Simulation summary

r²SCAN predicts that HoPtSi (Pnma, orthorhombic) has a maximum phonon energy of 43 meV. r²SCAN gives Ni3Sn4 (R-3m) a maximum phonon energy of 30 meV. r²SCAN gives B2 ScZn (Pm-3m, cubic) a maximum phonon energy of 31 meV. r²SCAN predicts that Y2Mg2Ru (I4/mmm, tetragonal) has a maximum phonon energy of 30 meV. r²SCAN predicts that NdAu2In (Fm-3m, cubic) has a maximum phonon energy of 17 meV. PBEsol + spin-orbit coupling predicts that MgAgAu2 (I4/mmm, tetragonal) has a maximum phonon energy of 29 meV. PBEsol on HSE06 bands predicts that electrons in the conduction band of barium hexaselenodiphosphate(IV) (Ba2P2Se6) (P2_1/c, monoclinic) (remark: The mobility isn't shown to be converged with the carriers' mesh of wavevectors; The power factor isn't converged with the carriers' mesh of wavevectors) has a maximum phonon energy of 59 meV. PBEsol + spin-orbit coupling predicts that CsCl-type YTl (Pm-3m) has a maximum phonon energy of 20 meV. r²SCAN predicts that Ti6Sn2As (P-62m, hexagonal) has a maximum phonon energy of 46 meV. r²SCAN gives LaMg2AuSn (I4mm, tetragonal) a maximum phonon energy of 35 meV. PBEsol + spin-orbit coupling predicts that Hf3Rh2In3 (P-62m) has a maximum phonon energy of 23 meV. r²SCAN predicts that SrPd2Al (Pmmn) has a maximum phonon energy of 41 meV. PBEsol on HSE06 bands + spin-orbit coupling predicts that free holes in α-molybdenum(IV) telluride has a maximum phonon energy of 36 meV. r²SCAN gives SrRh4As12 (Im-3, cubic) a maximum phonon energy of 33 meV. r²SCAN gives HoAuIn (P-62m, hexagonal) a maximum phonon energy of 21 meV. r²SCAN predicts that SrNi2Ge2 (I4/mmm) has a maximum phonon energy of 31 meV. PBEsol + spin-orbit coupling predicts that ThRhSn (P-62m, hexagonal) has a maximum phonon energy of 26 meV. r²SCAN gives Sr3Ca2Al9 (R-3m, rhombohedral) a maximum phonon energy of 42 meV. r²SCAN gives LaMg2Cu9 (P63/mmc) a maximum phonon energy of 35 meV. r²SCAN predicts that La2Au3GaAl4 (P-4m2, tetragonal) has a maximum phonon energy of 39 meV. r²SCAN predicts that MnP-type molybdenum monoarsenide has a maximum phonon energy of 35 meV. r²SCAN predicts that ScRh2Al (Fm-3m) has a maximum phonon energy of 48 meV. r²SCAN predicts that ScAu3 (Pmmn, orthorhombic) has a maximum phonon energy of 27 meV. r²SCAN predicts that Mg6Si2N (Fm-3m, cubic) has a maximum phonon energy of 68 meV.